DFT results

| Compound | Space group | Case | Functional | Remark | Result |
|---|---|---|---|---|---|
| monoclinic hafnium oxide | - | Mg–Si complex (Mg<sub>Hf</sub>–Si<sub>Hf</sub>), defect charge of -2 | DFT (r2SCAN) | - | Bader effective charge of an individual Hf atom at a distance of 3.9 Å from the defect center 2.63 e; Bader effective charge of an individual O atom at a distance of 4.3 Å from the defect center -1.30 e |
| β-Si3N4(0001) with 6.0 NH2 and 6.0 NH per nm² | - | Hf atom (in HfI3; bonded to 3 I, and to 4 N of the surface) of the adsorbed product of the step N-H* + HfI4 → N-HfI3* + HI, coverage 0.67 per nm² | r2SCAN on r2SCAN+rVV10 geometries | the product may have lower forms | Hf Bader charge (ground state) 2.31 e; Bader atomic charge q(Hf) in the core-hole final state, hole charge counted 2.16 e; increase in the adsorbate's Bader electron population with the core hole (an overestimate of the charge transfer) 0.53 |
| SiO<sub>2</sub>(101) (α-cristobalite, single SiOH: 4.9 nm⁻²) | - | Hf atom (in C9H24HfN3O3; bonded to 3 N, and to 2 O of the surface) of the adsorbed product of the step O-Hf(NEtMe)3* + O3 → O-Hf(NEtMe)2(NMeCHMe-OOOH)* (earlier: Hf(NEtMe)4 binds at O-H and loses NEtMe as HNEtMe), surface coverage 0.61 nm⁻² | r2SCAN on r2SCAN+rVV10 geometries | the product may have lower forms | Hf Bader charge (ground state) 2.44 e; Bader atomic charge q(Hf) in the core-hole final state, hole charge counted 2.47 e; increase in the adsorbate's Bader electron population with the core hole (an overestimate of the charge transfer) 0.20 |
| bixbyite In2O3 | Ia-3 | Hf on In's site next to interstitial O, charge -1, on the In site with 6 O at 2.13 to 2.23 Å, atom: Hf with 7 O at 2.02 to 2.34 Å, part of the defect | DFT (r2SCAN) | - | net Bader charge on Hf in the ground state 2.63 e |